When a neutral Va_{Nb} center (next to 4 Al, 6 Nb and 4 W) in AlNb5W4 in P4/mmm (40-atom host supercell) is calculated with r2SCAN, the N(E) within ~0.4 eV of E_F is 0.669 states/eV per atom.